First-principles data

1. TiNbO4 in I-4m2, #119, ε_[110] = -0.8%, uniaxial: MACE-MPA-0 (machine-learned potential) strain energy Es 0.344 meV per atom, uniaxial stress (tension positive) -1.109 GPa
2. LaCuHf2O6 in P4/mmm, #123: DFT-PBEsol effective mass of electrons 0.41 m0
3. TiO2-II in Pbcn, #60, [001] axis strained by +1.6%, remaining dimensions unchanged: DFT-PBEsol directional harmonic mean hole mass ⟨1/mh*⟩⁻¹ 1.386 m0, strain energy Es 2.700 meV per atom, uniaxial stress (tension positive) 5.833 GPa; vs measured: unstrained TiO2 (anatase, I41/amd): hole mass = 0.8 m_e (298 K)
4. Fe4Co3Pt in Im-3m: EAM (force field) cell volume per atom 11.4 Å3/atom
5. Ba2ZrTaO6 in P4/mmm, #123: MACE-MPA-0 (machine-learned potential) (remark: without LO-TO splitting) ω_max(Γ) 520 cm⁻¹
6. SrPbZrTiO6 in Pmm2: MACE-MPA-0 (machine-learned potential) frequency of the lowest Γ-point optical mode (negative values denote imaginary frequencies) 20.10 cm⁻¹
7. Fe3Co2Ni7 in Amm2, #38: MACE-MPA-0 (machine-learned potential) compression modulus 199 GPa
8. YGaO3 in R-3c: MACE-MPA-0 (machine-learned potential) cell volume per atom 11.4 Å3/atom